First-principles data

Task: estimate the r2SCAN+rVV10 result for a rearranged form of bare monoclinic HfO2(001), after replacing 5.7 O per nm² by 2 Br each (1.05 nm² cell) (remark: a rebuilt layer, which a real surface needn't reach).
Answer: mean net atomic charge (Bader) of added Br with 2 Hf neighbors -0.63 e and mean Br-Hf bond length for added Br bonded to 2 Hf 2.745 Å